At the HSEsol level, monoclinic Al4 As2 P1 Sb1 [#8] shows a calculated VBM–CBM gap of 1.43 eV.

At the r2SCAN+D3(BJ) level, a sheet of tetragonal Cu1 O2 Sn1 [#99] (1 layer) (remark: doubtful) shows an E_vac − EF of 5.17 eV.

According to optB88-vdW, a monoclinic Mo1 Si4 W1(100) slab [#12] (3.9 Å film) has an E_vac − EF of 4.52 eV.

According to r2SCAN+rVV10, a sheet of BP [P63/mmc] (2 layers) has a calculated VBM–CBM gap of 0.63 eV. Experimentally, bulk BP (zinc blende, F-43m) has a band gap of 2.0 eV.

According to GW (G0W0 from PBE), Li3NbS4 [P-43m] has a calculated VBM–CBM gap of 5.09 eV.

At the DFT (PBEsol) level, the (110) surface of YVO4 [I41/amd] (5.0 Å film) shows an ionization energy of 7.57 eV.

According to PET-OMat-S (machine-learned potential), Sb substituting for Sn in AuSn4 [C2/c] (1 in 24) has an energy of substitution of 0.24 eV.

At the r2SCAN meta-GGA level, orthorhombic Hf [#63] (under +0.75% of biaxial strain in the (10-10) plane) shows a density of states within about 0.4 eV of the Fermi energy of 0.765 states/eV per atom.